DFT results

Within SevenNet-0+D3(BJ) (machine-learned potential), orthorhombic SbTaO₄ (Cmc2₁, no. 36) is found to have a formation energy from the elements of -2.3 eV per atom. orthorhombic PdNiB₂ (Pmn2₁, no. 31) was studied in r²SCAN, where its formation energy from the elements equals -0.1 eV per atom. tetragonal Mo₂Al (I4/mmm, no. 139) was studied in LDA, where its formation energy from the elements equals -0.2 eV per atom. trigonal AlPbO₃ (P3̄1m, no. 162) was studied in LAK (remark: doubtful: it includes the strain energy of another functional's geometry), where its formation energy from the elements equals -2.1 eV per atom.